We ran DFT (r2SCAN) on the (11-20) surface of Mg2NiSi (P63/mmc) (6.1 Å film) and found that its surface energy is 1.18 J/m2. When NdIrInAl4 (P4/mmm) is calculated with DFT-PBEsol, the volume is 19.1 Å³/atom. We ran r²SCAN+rVV10 on the (100) surface of MoP2 (molybdenum diphosphide) (Cmc2_1, orthorhombic) (6.2 Å thin film) and found that its work function is 4.58 eV. We ran DFT (r2SCAN) on La6RhCo (R-3) and found that its volume is 33.9 Å³/atom. When the (10-10) surface of Sc3MnAl3Si2 (P-62m, hexagonal) (5.7 Å thin film) is calculated with DFT (r2SCAN) (remark: not the ground state), the mean distance to the nearest neighbour is 2.615 Å, the distance between the film's outermost nuclei is 4.525 Å and the shortest distance between two atoms is 2.546 Å. We ran DFT-PBEsol on Rb substituting for Sr in SrGe2O5 (C2/c) (1 in 4) and found that its net spin moment of the cell is 1 μB and its largest spin moment on one atom is 0.268 μB. We ran hybrid DFT (HSE06) on the (11-20) surface of Ba3SnN (P6_3/mmc, hexagonal) (7.6 Å thin film) and found that its calculated band gap is 0.00 eV. We ran DFT (r2SCAN) on HfZrTa2Si2 (I4mm, tetragonal) and found that its lattice constant a is 3.834 Å, its lattice constant c is 14.64 Å, its density is 10.61 g/cm³, its mean distance to the nearest neighbour is 2.740 Å and its shortest distance between two atoms is 2.711 Å.